PBEsol on HSE06 geometries predicts that interstitial Ti (Ti(i)) in Ge (at the measured lattice, charge +2, spin 1, about C3v symmetry, nucleus: Ge with 4 Ge at 2.43 to 2.52 Å and 1 Ti at 2.61 Å, 2.61 Å from the atom with the most spin) has a site spin magnetisation (Voronoi-cell integration) of 0.053 electrons. r2SCAN+rVV10 predicts that the (110) face of W carrying half a monolayer of O adatoms in threefold hollows with 2×1 periodicity, following adsorptive uptake of 7.1 Cl per nm² (1.13 nm² cell) (remark: a rebuilt layer, which a real surface needn't reach) has a mean net atomic charge (Bader) of added Cl with 3 W neighbors of -0.51 e and a mean Cl-W bond length for added chlorine bonded to 3 W of 2.572 angstrom. r2SCAN+rVV10//rev-vdW-DF2 predicts that BH3(ads) on Mo(110) precovered with cyclopentadienyl (Cp) groups at 2.3 per nm² (1.75 nm² cell) (remark: the same calculation in rev-vdW-DF2 missed its lab check on clean surfaces; the clean surface's cell may differ in width) has a change in E_ads with respect to the pristine surface (positive = less strongly bound) of -0.21 eV. DD-PBE0 on r2SCAN geometries gives an extra Ti atom in amorphous HfO2 (charge +2, Fermi level at mid-gap, mean over cells' lowest sites) (remark: not checked against measurements; a learned potential made the glass; an electronic state is unsure; the glass settled further in some cells) a formation energy with μ_Ti set to the energy of an isolated Ti atom of -6.51 eV.